First-principles data

Si$_{4}$GeSn$_{3}$ [Cmm2], +3% biaxial strain in the (001) plane / HSE06 hybrid DFT / volume 26 Å³ per atom
Ni$_{3}$AuSn$_{2}$ [P$\bar{3}$m1] / r2SCAN meta-GGA / volume 15 Å³ per atom
ScCo$_{2}$Pb [Fm$\bar{3}$m] / GGA-PBEsol / volume 15 Å³ per atom
NbW$_{4}$Mo [C2/m], -3% uniaxial strain along [010] / GGA-PBEsol / volume 16 Å³ per atom
Ag$_{2}$Rh$_{5}$ [I4/mmm], +1% uniaxial strain along [001] / r²SCAN+D3(BJ)-ATM / volume 15 Å³ per atom
Mg$_{2}$CdO$_{3}$ [P$\bar{6}$m2] / r2SCAN meta-GGA / volume 13 Å³ per atom
YCuNiB2C [I-4m2] / N12 / volume 11 Å³ per atom
GeBi$_{4}$Te$_{7}$ [P$\bar{3}$m1], -3% biaxial strain in the (0001) plane / r²SCAN+rVV10 / volume 33 Å³ per atom